## alpha-Al2O3 in R-3c, C on Al's site next to interstitial O, charge 0, spin 1/2, about C1 symmetry, nucleus: Al with 6 O at 1.80 to 2.02 Å, 1.86 Å from the atom with the most spin
PBEsol on HSE06 geometries results
remark: this charge is never the stable one; the sign means little, as η is near 1
²⁷Al quadrupolar coupling constant: 7.61 MHz

## 2H-AlN, N antisite on the Al site (NAl), charge -1, spin 1/2, about Cs symmetry, nucleus: Al with 4 N at 1.87 to 2.06 Å, 3.12 Å from the atom with the most spin, mean of 2 alike
HSE06 results
²⁷Al quadrupolar coupling constant: 8.00 MHz
η_EFG: 0.66
∫(ρ↑ − ρ↓) dV over the atom's Voronoi cell: 0.014 electrons
atomic s spin population ρ_s (PAW sphere): 0.003 electrons
integrated p spin density inside the atomic PAW sphere: 0.005 electrons
d-orbital spin population in the atom's PAW sphere: 0.002 electrons